trigonal potassium hexafluorogermanate (10-10), 14.6 Å thick film by HSE06@PBE => calculated smallest direct gap 8.337 eV
Ga2AsBi [P3m1] by GGA-PBE => calculated band gap 0.00 eV
ordered AlAs0.8Sb0.2 [R3m], silicon-for-aluminum substitution (Si_Al) (site 1 of 5), substituted fraction x = 1/20 by DFT-LDA (remark: doubtful) => net spin moment of the cell 0.491 μB, largest spin moment on one atom 0.132 μB
Sn5C3 [P-43m], Ga substituting for Sn (4-fold site), 1 in 20 by optB86b-vdW (remark: doubtful: it includes the strain energy of another functional's geometry) => substitution energy -0.59 eV
Ti3Co4Al5 [Pm], Hf substituting for Ti (site 3 of 3), 1 in 6 by PET-OMat-S (machine-learned potential) => substitution energy 0.14 eV
antifluorite lithium sulfide (110) [Fm-3m], 6.1 Å thick film by WC (remark: doubtful: it includes the strain energy of another functional's geometry) => surface energy 0.64 J/m²
fcc zirconium (001), 11.3 Å thick film by EAM (force field) => surface energy 1.37 J/m² [lab value: Zr (α (hcp), P63/mmc): mean surface energy = 1.9 J/m²]
CdZn3S2Se2 [P3m1], nitrogen-for-sulfur substitution (N_S) (next to 4 Zn), substituted fraction x = 1/8 by GGA-PBE => lattice constant a 3.954 Å, lattice constant c 13.34 Å, mean distance from the doped site to its 4 nearest neighbours 2.004 Å, change in volume per atom -3.196 %